DFT results

According to LAK on r2SCAN geometries, an O atom (bonded to 3 In and 1 Zn; 3.96 Å from the defect) at interstitial H (charge -1; as H on metal; nearest metals Zn at 1.7 Å, In at 2.0 Å, Zn at 2.5 Å, In at 3.1 Å and In at 3.3 Å) in amorphous In-Zn oxide (In:Zn = 2:1) (remark: such values missed their lab check; a learned potential made the glass; usually not the lowest form at this charge; includes a lasting rearrangement of the glass) has a quadrupole coupling C_Q of ¹⁷O of 2.17 MHz.
According to r2SCAN+rVV10//rev-vdW-DF2, solid Nd(C12H22NO2)3 (C12H22NO2 has SMILES CCC(C=C([O-])C(C)(C)C)=NCCOC) (molecular solid crystallizing in P-1, primitive cell containing 2 formula units) (remark: the same calculation in rev-vdW-DF2 missed its lab check on differences between like compounds; melting and decomposition are ignored) has a log10 of the vapor pressure in Pa (25 °C) of -13.9, a log10 of the vapor pressure in Pa (225 °C) of -0.5, a log10 of the vapor pressure in Pa (275 °C) of 1.3, a log10 of the vapor pressure in Pa (325 °C) of 2.8 and a sublimation temperature at a vapor pressure of 1 Torr of 573 K.
According to r2SCAN molecular dynamics, the recoil ejection of HfF from the surface of initially clean amorphous HfO$_2$ in which O is replaced by 2 F, 0.8 per square nanometre (outward-normal kick to the whole HfF group incl. shared ligands, 5 Hf-O and 1 F-Hf bonds to the surface, Hf 1.08 Å below the highest atom, 1.19 nm² cell, 0 K, one trajectory, 20.49 eV recoil, departing fragment = kicked atoms plus ligands that stayed on them, minus any that broke away) (remark: a learned potential made the glass) has a force pulling the departing fragment back (at 13.28 fs) of 5.97 eV/Å, a force pulling the departing fragment back (at 24.21 fs) of 5.04 eV/Å, a force pulling the departing fragment back (at 37.84 fs) of 4.47 eV/Å, a force pulling the departing fragment back (at 51.91 fs) of 3.59 eV/Å, a force pulling the departing fragment back (at 67.86 fs) of 4.29 eV/Å and a force pulling the departing fragment back (at 85.69 fs) of 6.56 eV/Å.
According to DFT-HSE06, interstitial O in the SiO$_2$/Si(110) interface region (d = 1.2 Å into Si from interface 2, 2-fold Si coordination for q = 0, 2-fold for q = -2) (remark: one site in one model; its rebonding leaves an atom further out short of a bond; a charge may be bound only by the small cell; this method missed its lab check) has an effective correlation energy U (charge -1) of -2.75 eV.
At the TASK level, interstitial H near the interface of SiO2 on the polar faces of GaN (1.6 Å into the amorphous SiO2 from interface 1, the Ga face, (0001), of GaN against SiO2, bonded to 1 O at charge +1, bonded to 1 Ga at charge -1) (remark: one site in one model; shallow levels aren't counted) shows a stable charge with the Fermi level at the VBM of GaN of 1 e and a stable charge with the Fermi level at the CBM of GaN of -1 e.
According to optB86b-vdW on r2SCAN geometries, Mo in solid solution in tetragonal Al$_3$Ru$_2$ (#139) (chemical potentials bounded by the elemental phases or spontaneous vacancy formation, competing compounds not considered) (remark: the same calculation in r2SCAN missed its lab check) has an equilibrium activation energy of diffusion by Al vacancies, from its most stable site (Ru-rich) of 2.64 eV and an equilibrium activation energy of diffusion by Al vacancies, from its most stable site (Al-rich) of 4.70 eV.
At the DFT (LDA) level, Ca-Si co-doped h-BN-like AlN (16.7% Ca, 16.7% Si of cation sites), constrained to be planar (epitaxially strained to the (0001) plane of the wurtzite phase at +3% biaxial strain, single Al$_{32}$Ca$_8$Si$_8$N$_{48}$ SQS) (remark: not checked against measurements) shows a lattice constant a of 3.257 Å and a lattice constant c of 4.358 Å.
According to r2SCAN+rVV10 + harmonic transition-state theory on rescaled rev-vdW-DF2 geometries and vibrations, F penetration into Nb(110) (F areal density 1.6 nm⁻², from the energetically preferred site in the top 2.15 Å to that 2.15–4.3 Å below the surface) (remark: not checked against measurements; a lower minimum on the outer side makes the barrier from there higher; almost no barrier, so only a formal rate) has a log10 of the rate constant in s⁻¹ (200 °C) of 12.6, a log10 of the rate constant in s⁻¹ (300 °C) of 12.6 and a log10 of the rate constant in s⁻¹ (400 °C) of 12.6.
According to r2SCAN-D4/SMD//B3LYP-D4, the aqueous cleavage of the Si-N bond of Si(NH2)F2-NHSiH3 (a cluster model of silicon nitride) by two HF (3 further explicit waters, etchant at 1 mol/L, its parts already together, associative path) (remark: this method missed its lab check; in ωB97M-V/SMD it lies below a neighboring minimum, so is no barrier from that side) has a Gibbs energy of the third transition state relative to the separated reactants (2 H transfers, 25 °C) of -64.5 kJ/mol.
According to rev-vdW-DF2, the reaction NiCp(NO)* → Ni(Cp)* + NO* on Ni/Si-terminated NiSi(111) precovered with 2.6 Si per nm² (1.16 nm² cell) (remark: this method missed its lab check on clean surfaces' barriers) has an energy of the transition state relative to the gas-phase reactant of -1.65 eV and an energy of the transition state less that on the clean surface, both relative to the gas of 0.85 eV.
At the LDA on r2SCAN+rVV10 geometries level, (001)-oriented polar orthorhombic Hf$_{0.5}$Zr$_{0.5}$O$_2$ (space group Pca2_1) between short-circuited (110)-oriented molybdenum electrodes (8 cation layers thick, ordered alloy, bcc Mo strained to match the film, abrupt single-domain model, polarization referenced to cubic fluorite, top interface with all outermost cations replaced by La and 1/2 O removed per outermost cation, polarization pointing toward that interface) (remark: not checked against measurements) shows a shift of the top interface's electron barrier from the stoichiometric interface's of 0.02 eV.
According to DFT-r2SCAN, Li diffusing interstitially in hexagonal MoP (#187) has a Bader charge of Li (in the lowest state) of 0.77 e, a magnetic moment of Li (in the lowest state) of 0 μB, a relaxation volume (in the lowest state) of 7.3 Å³, a shortest Li-P distance (in the lowest state) of 2.03 Å and a shortest Li-Mo distance (in the lowest state) of 2.48 Å.
According to HSE06 on r2SCAN geometries, an O atom (bonded to 2 In and 2 Zn; 3.28 Å from the defect) at an O vacancy with one H 2.1 Å away (charge -1; as H on metal; the missing O was bonded to 2 In and 2 Zn; the metals nearest to the vacant site are Zn at 1.7 Å, In at 2.0 Å, Zn at 2.3 Å, In at 2.6 Å and Zn at 2.6 Å) in amorphous In-Zn oxide (In:Zn = 1:3) (remark: such values missed their lab check; a learned potential made the glass; it may ionize in a larger cell; metals trap two of the electrons, and in HSE06 such forms are almost never as stable as charge +1) has a quadrupole coupling C_Q of ¹⁷O of 3.10 MHz.
At the rev-vdW-DF2 on r2SCAN+rVV10 geometries level, one Ne atom in glassy MgSiO$_3$ (at one cell's bottleneck, in a ring of 2 Mg, 3 Si and 5 O atoms, centred 2.03 Å from the nearest atom of the undisturbed glass, closest contact Ne to O 2.31 Å) (remark: not checked against measurements; a learned potential made the glass; bonds of the glass change) shows a barrier to permeation (highest point of the easiest path through the glass, relative to the free gas) of 1.40 eV and a barrier to diffusion (highest point of the easiest path through the glass, relative to the lowest site) of 1.29 eV.
At the rev-vdW-DF2//r2SCAN+rVV10 level, the ligand transfer O* + SOCl2 → O-SOCl* + Cl*, which hands Cl to a top Sc atom (originally bonded to 5 O) on bare bixbyite Sc2O3(111) (1.67 nm² cell) (remark: not checked against measurements; the ligand ends on another atom) shows a reaction energy (from the separated reactants to the product) of -2.77 eV and a reaction energy (from the separated reactants to the product, at the best site found) of -2.97 eV.
At the r2SCAN molecular dynamics level, one impact of a neutral 25 eV Ar atom on isolated h-BN monolayer (polar angle 0°, aim 0.1 Å from highest B, trajectory clearing a top B by 0.10 Å and a top N by 1.38 Å, T$_{slab}$ = 0 K, depth origin at the host's highest atom, positive downward) (remark: one trajectory, not a mean) shows a distance from the projectile to its nearest atom (at 1.2 fs) of 3.47 Å, a distance from the projectile to its nearest atom (at 7.1 fs) of 2.82 Å, a distance from the projectile to its nearest atom (at 13 fs) of 2.19 Å, a distance from the projectile to its nearest atom (at 19.1 fs) of 1.62 Å, a distance from the projectile to its nearest atom (at 24.4 fs) of 1.39 Å and a distance from the projectile to its nearest atom (at 32.8 fs) of 1.89 Å.